First-principles data

| Formula | Space group | Case | Method | Remark | Highest-frequency Γ mode without LO–TO splitting [1/cm] |
|---|---|---|---|---|---|
| CB4Cl6O | R3m, no. 160 | at 1 GPa | rVV10 | without LO-TO splitting | 2114 |
| UBi | Pm-3m | - | SevenNet-l3i5 (machine-learned potential) | without LO-TO splitting | 104 |
| V10SrO15 | Cmce, no. 64 | +1% uniaxial strain along [010] | DFT-r2SCAN | doubtful; without LO-TO splitting | 617 |
| SnHgGePAs | Pm, no. 6 | - | PET-MAD-S 1.6 (machine-learned potential) | without LO-TO splitting | 334 |
| Hg4Rh3Ru3Cr2 | Pmmm, no. 47 | - | MACE-MPA-0 (machine-learned potential) | without LO-TO splitting | 243 |
| LaMg4Ge3 | P4/mmm, no. 123 | - | DFT-PBEsol | without LO-TO splitting | 299 |
| C34H20F4O2 | P-1, no. 2 | - | PET-MAD-S 1.6+D3(BJ) (machine-learned potential) | without LO-TO splitting | 3234 |
| In5BAs6 | Pm, no. 6 | - | PET-OMAD-S (machine-learned potential) | without LO-TO splitting | 560 |